DFT results

Al2Te5 in I4/m, no. 87 | r2SCAN meta-GGA | calculated density: 4.940 g/cm³ | average distance from each atom to its closest neighbor: 2.705 Å | lattice parameter a: 8.205 Å | c: 6.910 Å | average Al-site bond length (4 nearest neighbors): 2.648 Å
Na2Rb2SSe in P4mm | GGA-PBEsol | E_f: -0.82 eV per atom
TiAl2Si in I4/mmm, no. 139 | GGA-PBEsol | average volume per atom: 14.7 Å³/atom
CaAg4Au in R3m | PET-OMAD-S (machine-learned potential) | S-wave velocity of the polycrystalline material: 1.793 km/s | Debye temperature from elastic constants: 224.1 K